Simulation summary

| Compound | Space group | System | Theory | Remark | Result |
|---|---|---|---|---|---|
| ThSi2-type BaGe2 | I4_1/amd, tetragonal | - | RPBE | - | mean density of states in a window of roughly ±0.4 eV centred on E_F 0.376 states/eV per atom |
| AlCMn3 | Pm-3m, cubic | - | AM05 | doubtful: the k-mesh, or the interpolation on it, may be too coarse | mean density of states in a window of roughly ±0.4 eV centred on E_F 0.921 states/eV per atom; spin polarization near E_F -27.13 % |
| Al2CuPt | P4/mmm, tetragonal | V(Pt)^× center, 32-atom cell | PBEsol | - | mean density of states in a window of roughly ±0.4 eV centred on E_F 0.261 states/eV per atom |
| TiTaNbC3 | P3m1 | neutral Ti vacancy, 24-atom cell | PBE | - | mean density of states in a window of roughly ±0.4 eV centred on E_F 0.275 states/eV per atom |